Computed values

## orthorhombic Ag<sub>2</sub>SiS<sub>3</sub> (Cmc2<sub>1</sub>)
PET-MAD-S 1.6 (machine-learned potential) results
remark: without LO-TO splitting
ω<sub>max</sub>(Γ): 568 cm^-1

## cubic Cd<sub>3</sub>SbI<sub>3</sub> (Pm-3m)
PET-OMat-S (machine-learned potential) results
remark: without LO-TO splitting
ω<sub>max</sub>(Γ): 92 cm^-1

## tetragonal CuTiF<sub>6</sub> (copper(II) hexafluorotitanate) (I4/m)
SevenNet-l3i5 (machine-learned potential) results
remark: without LO-TO splitting
ω<sub>max</sub>(Γ): 641 cm^-1

## tetragonal Pb<sub>2</sub>Mg<sub>2</sub>SSe<sub>3</sub> (P4mm)
PET-OMAD-S (machine-learned potential) results
remark: without LO-TO splitting
ω<sub>max</sub>(Γ): 260 cm^-1

## monoclinic C<sub>10</sub>F<sub>8</sub> (P2<sub>1</sub>/c), under 1 GPa pressure
PET-OMat-S+D3(BJ) (machine-learned potential) results
remark: without LO-TO splitting
ω<sub>max</sub>(Γ): 1611 cm^-1

## C32H34N2O2Te2 (P-1)
rVV10 results
remark: without LO-TO splitting
ω<sub>max</sub>(Γ): 3127 cm^-1

## tetragonal Co<sub>2</sub>NiSn (P4/mmm)
DFT-PBEsol results
remark: without LO-TO splitting
ω<sub>max</sub>(Γ): 273 cm^-1

## rhombohedral La<sub>3</sub>In<sub>3</sub>ZrTe<sub>8</sub> (R-3m)
PET-OMAD-S (machine-learned potential) results
remark: without LO-TO splitting
ω<sub>max</sub>(Γ): 165 cm^-1

## orthorhombic Ag<sub>7</sub>Ga (Pmmm)
GFN1-xTB (tight binding) results
remark: without LO-TO splitting
ω<sub>max</sub>(Γ): 168 cm^-1

## tetragonal YRh<sub>2</sub>B<sub>2</sub>C (I4/mmm), under 5 GPa pressure
hybrid DFT (HSE06) results
remark: without LO-TO splitting
ω<sub>max</sub>(Γ): 1323 cm^-1

## rhombohedral Au<sub>2</sub>CuSb<sub>4</sub> (R-3m)
PET-OMat-S (machine-learned potential) results
remark: without LO-TO splitting
ω<sub>max</sub>(Γ): 157 cm^-1

## cubic CuZr (Pm-3m), uniaxially strained by +3% along [111]
MEAM (force field) results
remark: without LO-TO splitting
ω<sub>max</sub>(Γ): 188 cm^-1

## cubic BaCaRuBO<sub>6</sub> (F-43m)
DFT-PBEsol results
remark: not the ground state; doubtful; without LO-TO splitting
ω<sub>max</sub>(Γ): 705 cm^-1

## rhombohedral CdZn<sub>3</sub>S<sub>2</sub>Te<sub>2</sub> (R3m)
SevenNet-0 (machine-learned potential) results
remark: without LO-TO splitting
ω<sub>max</sub>(Γ): 284 cm^-1

## monoclinic Ag<sub>2</sub>PdAu<sub>9</sub> (C2/m)
MACE-MPA-0 (machine-learned potential) results
remark: without LO-TO splitting
ω<sub>max</sub>(Γ): 141 cm^-1

## orthorhombic Bi<sub>2</sub>TeO<sub>6</sub> (Aea2)
PET-OMat-S (machine-learned potential) results
remark: without LO-TO splitting
ω<sub>max</sub>(Γ): 702 cm^-1